Computed values

Within HSE06, chalcopyrite cadmium silicon arsenide(101) surface (space group I-42d, #122) (top layer half a plane of As, then Cd, from the bulk band edges) is found to have an electron affinity of 3.5 eV. When CdSiAs2 (chalcopyrite, I-42d) is measured, the electron affinity is 3.85 eV. Within HSE06, a Ge_La-N_O pair in hexagonal lanthanum oxide is found to have a binding energy (positive if they attract) (Ge_La(+1) + N_O(-1) → Ge_La–N_O(0)) of 1.03 eV. Within r²SCAN, the (102) surface of Zn3MnSe4 (space group I-42m) (ending in Zn3MnSe4 over Zn3MnSe4, from the bulk band edges) is found to have an ionization energy of 5.8 eV. Within DD-RSH-CAM, the Na_Ba defect in Ba2NH (barium nitride hydride) (space group R-3m, #166) (remark: further charges may be stable) is found to have a transition level above valence band (+2/-1) of 1.58 eV and a transition level below conduction band (+2/-1) of 0.83 eV. Within r2SCAN+rVV10 with HSE06 band edges, Pb on Na's site in Na2PbI4 (space group Cmmm) is found to have a unpaired electrons (charge +1) of 0.00, a unpaired electrons (charge 0) of 1, a unpaired electrons (charge -1) of 0.00, a unpaired electrons (charge -2) of 1 and a unpaired electrons (charge -3) of 0.00. Within r²SCAN, CoRh4Ga3(011) surface (space group Pmmm, #47) (top layer RhGa, then RhGa and RhGa) is found to have a work function of 4.2 eV. The V_Ag defect in Ag2Al2TeS3 (space group C2, #5) was studied in HSE06 (remark: further charges may be stable), where its transition level above valence band (0/-1) equals 0.33 eV and its transition level below conduction band (0/-1) equals 2.27 eV. Within r²SCAN, the neutral V_Ti defect in cubic titanium trialuminide (Ti-rich) is found to have a unrelaxed formation energy of 1.25 eV and a change of net moment of 0.0 μB. Within HSE06, Si on Hf's site next to interstitial O in monoclinic HfO2 (space group P21/c) (remark: some electrons of Si_Hf–O_i(-4) may be the host's own; Si_Hf–O_i(-4) may not be converged; shallow levels aren't counted) is found to have a lowest stable charge of -4 e. Within r2SCAN with HSE06 band edges, the Ni_Ge defect in Ge (germanium) (remark: further charges may be stable) is found to have a unpaired electrons (charge 0) of 0.00, a unpaired electrons (charge -1) of 1 and a unpaired electrons (charge -2) of 0.00. Tm on Cd's site in MgCdZn2Se4 (space group I-42m) was studied in r2SCAN+rVV10 with HSE06 band edges (remark: 4f levels left out), where its transition level above valence band (+1/0) equals 2.40 eV and its transition level below conduction band (+1/0) equals 0.03 eV. The Ti_Mg defect in MgO (magnesium oxide) was studied in r2SCAN with HSE06 band edges, where its unpaired electrons (charge +2) equals 0.00, its unpaired electrons (charge +1) equals 1 and its unpaired electrons (charge 0) equals 2. The (111) surface of Mg2SiO4 (space group Fd-3m) (ending in half a plane of Mg over 4 O, from the bulk band edges) was studied in HSE06, where its ionization energy equals 5.3 eV. Within HSE06, alpha-stannous fluoride(110) surface (top layer Sn, then F and SnF3, from the bulk band edges) is found to have an electron affinity of 2.0 eV. Within r²SCAN, Hf4ZrC4(001) surface (space group I4/m, #87) (top layer Hf4ZrC4, then Hf4ZrC4) is found to have a surface energy of 1.9 J/m². The Li_Zn defect in Ba2ZnN2 (space group I4/mmm, #139) was studied in DD-RSH-CAM, where its transition level above valence band (0/-1) equals 0.81 eV and its transition level below conduction band (0/-1) equals 0.85 eV. Within r²SCAN, a neutral P vacancy in α-GaPO4 (space group P3121) (P-rich) is found to have a formation energy of 12.9 eV. Within r2SCAN+rVV10, Rb3Sb2Br9(10-10) surface (space group P-3m1, #164) (top layer half a plane of RbBr, then 2 Br) is found to have a tensile surface stress averaged over directions of 0.0 N/m. A substitutionally disordered alloy of Gd0.375Sc0.625AlO3 (space group Pnma, #62) was studied in r²SCAN, where its mean sizes of spin moments in atomic spheres (Gd) equals 6.83 μB. Ni2AuSn4(01-12) surface (space group R-3m, #166) (top layer Sn, then NiSn) was studied in r²SCAN, where its work function equals 4.5 eV. Within r2SCAN+rVV10, Pr3TiSb5(0001) surface (space group P63/mcm, #193) (top layer half a plane of TiSb2, then Pr3Sb3) is found to have a surface energy of 1.0 J/m². Sc3GaC(100) surface (space group Pm-3m, #221) (top layer Sc2C, then ScGa) was studied in r²SCAN, where its work function equals 3.4 eV. Within r2SCAN with HSE06 band edges, interstitial Ge in CaGe2O5 (space group P-1) (remark: further charges may be stable) is found to have a transition level above valence band (+4/+2) of 2.38 eV, a transition level below conduction band (+4/+2) of 2.24 eV, a transition level above valence band (+2/0) of 3.56 eV and a transition level below conduction band (+2/0) of 1.06 eV. Within r²SCAN, the (010) surface of SrMg2Ag (space group Cmcm) (ending in Sr over 2 Mg) is found to have a tensile surface stress averaged over directions of 0.3 N/m.